r2SCAN-D4/SMD//B3LYP-D4 run on H2O + Zr(OH)(OSiH3)3 → SiH3(OH) + Zr(OH)2(OSiH3)2 (in water), undissociated molecules at 1 mol/L in pure water, no explicit solvent (remark: checked against only a few measurements) finished: Gibbs free energy of reaction at 25 °C = 18.4 kJ mol⁻¹
ωB97M-V/SMD//B3LYP-D4 run on HF + Ti(OH)3(NHTiF3) → TiF4 + Ti(OH)3(NH2) (in water), undissociated molecules at 1 mol/L in pure water, no explicit solvent (remark: checked against only a few measurements; the continuum hydrates HF too weakly) finished: Gibbs free energy of reaction at 25 °C = -110.4 kJ mol⁻¹, ΔE_rxn (electronic) = -115.9 kJ mol⁻¹
LC-ωPBE-D3(BJ)/SMD//B3LYP-D4 run on H2O + Si(OH)(GeH3)2(SiH3) → Si(OH)2(GeH3)(SiH3) + GeH4 (in water), undissociated molecules at 1 mol/L in pure water, no explicit solvent (remark: checked against only a few measurements) finished: Gibbs free energy of reaction at 25 °C = -75.6 kJ mol⁻¹
LC-ωPBE-D3(BJ)/SMD//B3LYP-D4 run on the aqueous reaction H2O2 + [SiF3(SiH2BH3)]⁻ → H2O + [SiF3(OSiH2BH3)]⁻, undissociated molecules at 1 mol/L in pure water, no explicit solvent (remark: checked against only a few measurements) finished: Gibbs free energy of reaction at 25 °C = -515.6 kJ mol⁻¹
DLPNO-CCSD(T)/CBS//B3LYP-D4 plus ωB97M-V/SMD solvation run on aqueous process that converts H2O2 + In(OH)2(NHInCl2(H2O))(H2O) to InCl2(OOH)(H2O) + In(OH)2(NH2)(H2O), undissociated molecules at 1 mol/L in pure water, no explicit solvent (remark: checked against only a few measurements) finished: Gibbs free energy of reaction at 25 °C = 17.1 kJ mol⁻¹
ωB97M-V/SMD//B3LYP-D4 run on the aqueous reaction HF + Al(OH)2(NHAlF2(H2O))(H2O) → Al(OH)2(NH2)(H2O) + AlF3(H2O), undissociated molecules at 1 mol/L in pure water, no explicit solvent (remark: checked against only a few measurements; the continuum hydrates HF too weakly) finished: Gibbs free energy of reaction at 25 °C = -82.9 kJ mol⁻¹, ΔE_rxn (electronic) = -71.7 kJ mol⁻¹
LC-ωPBE-D3(BJ)/SMD//B3LYP-D4 run on aqueous reaction HF + H16GeSi9 (SMILES [SiH2]1[SiH]2[SiH2][SiH]3[SiH2][SiH]1[SiH2][SiH]([SiH2]2)[GeH2]3) → H17FGeSi9 (SMILES F[SiH]1[SiH2][SiH]2[SiH2][SiH]([GeH3])[SiH2][SiH]([SiH2]1)[SiH2]2), undissociated molecules at 1 mol/L in pure water, no explicit solvent (remark: checked against only a few measurements; the continuum hydrates HF too weakly) finished: Gibbs free energy of reaction at 25 °C = -29.5 kJ mol⁻¹
ωB97M-V/C-PCM//B3LYP-D4 run on Si(NH2)2(NHSiH3)2 + H2O2 → SiH3(NH2) + Si(NH2)2(OOH)(NHSiH3) (in water), undissociated molecules at 1 mol/L in pure water, no explicit solvent (remark: checked against only a few measurements) finished: Gibbs free energy of reaction at 25 °C = -28.7 kJ mol⁻¹
ωB97M-V/SMD//B3LYP-D4 run on the aqueous reaction NH2OH + SiH(OH)2(SiH3) → Si(OH)2(ONH2)(SiH3) + H2, undissociated molecules at 1 mol/L in pure water, no explicit solvent (remark: checked against only a few measurements) finished: Gibbs free energy of reaction at 25 °C = -79.6 kJ mol⁻¹, ΔE_rxn (electronic) = -79.9 kJ mol⁻¹
ωB97M-V/C-PCM//B3LYP-D4 run on HF + Ge(GeH3)3(OGeH3) → GeF(GeH3)3 + GeH3(OH) (in water), undissociated molecules at 1 mol/L in pure water, no explicit solvent (remark: checked against only a few measurements) finished: Gibbs free energy of reaction at 25 °C = -31.6 kJ mol⁻¹
PBE0-D3(BJ)/SMD//B3LYP-D4 run on aqueous reaction HF + Si(OH)3(Si(OH)3) → SiH(OH)3 + SiF(OH)3, undissociated molecules at 1 mol/L in pure water, no explicit solvent (remark: checked against only a few measurements; the continuum hydrates HF too weakly) finished: Gibbs free energy of reaction at 25 °C = -157.0 kJ mol⁻¹
r2SCAN-D4/SMD//B3LYP-D4 run on the aqueous reaction H2O2 + Hf(OH)(OSiH3)3 → Hf(OH)(OOH)(OSiH3)2 + SiH3(OH), undissociated molecules at 1 mol/L in pure water, no explicit solvent (remark: checked against only a few measurements) finished: Gibbs free energy of reaction at 25 °C = 6.6 kJ mol⁻¹
ωB97M-V/SMD//B3LYP-D4 run on H3PO4 + Hf(OH)3(OHfF3) → P(O)(OH)2(OHfF3) + Hf(OH)4 (in water), undissociated molecules at 1 mol/L in pure water, no explicit solvent (remark: checked against only a few measurements) finished: Gibbs free energy of reaction at 25 °C = 1.5 kJ mol⁻¹, ΔE_rxn (electronic) = 4.1 kJ mol⁻¹
LC-ωPBE-D3(BJ)/SMD//B3LYP-D4 run on aqueous reaction Si(OH)2(OSiH3)(CH2CH2CH2NH2) + H3PO4 → Si(OH)2(OP(O)(OH)2)(CH2CH2CH2NH2) + SiH3(OH), undissociated molecules at 1 mol/L in pure water, no explicit solvent (remark: checked against only a few measurements) finished: Gibbs free energy of reaction at 25 °C = -50.6 kJ mol⁻¹
LC-ωPBE-D3(BJ)/SMD//B3LYP-D4 run on NH2OH + Si(OH)3(GeH3) → Si(OH)3(ONH2) + GeH4 (in water), undissociated molecules at 1 mol/L in pure water, no explicit solvent (remark: checked against only a few measurements) finished: Gibbs free energy of reaction at 25 °C = -87.4 kJ mol⁻¹
ωB97M-V/C-PCM//B3LYP-D4 run on the aqueous reaction H2O2 + Hf(OH)3(OHfF3) → HfF3(OOH) + Hf(OH)4, undissociated molecules at 1 mol/L in pure water, no explicit solvent (remark: checked against only a few measurements) finished: Gibbs free energy of reaction at 25 °C = 13.8 kJ mol⁻¹